Crystal, Space group, Case, Method, Remark, Mean density of states in a window of roughly ±0.2 eV centred on EF [states/eV per atom]
Sc2AlSi2, P4/mbm, "(100) surface, 9.8 Å film", DFT-LDA, doubtful, 0.644